Simulation summary

1. non-crystalline In-Zn oxide of metal composition In:Zn = 5:1, O atom (bonded to 4 In at 2.11 to 2.29 Å), melt-quench model no. 3, without defects: r²SCAN with semicore states (remark: such values missed their lab check; a learned potential made the glass; the sign means little, as η is near 1) quadrupole coupling C_Q of ¹⁷O -1.49 MHz
2. amorphous HfO₂ with 6.7 OH per 100 Å², then with 6.7 OH per 100 Å² replaced by Cl, recoil ejection of HfCl from the surface, HfCl launched outward along the surface normal with 15.26 eV, all its atoms moving at one velocity, 2 Hf-O and 3 Hf-Cl surface bonds, Hf 2.37 Å below the highest atom, 1.19 nm² cell at 0 K, single run: r²SCAN molecular dynamics (remark: a learned potential made the glass) gain in potential energy (at 15.14 fs) 1.58 eV, gain in potential energy (at 31.43 fs) 4.14 eV, gain in potential energy (at 48.28 fs) 6.03 eV, gain in potential energy (at 68.64 fs) 7.00 eV, gain in potential energy (at 95.64 fs) 8.54 eV, gain in potential energy (at 126.54 fs) 10.47 eV